Simulation summary

GGA-PBEsol run on N impurity in a Σ7 [-111](321) symmetric tilt boundary of FCC Rh, 1.23 solute atoms per nm² (remark: the same calculation in r2SCAN missed its lab check) finished: segregation energy from its most stable site in bulk Rh (negative if bound) (most stable site) = -0.92 eV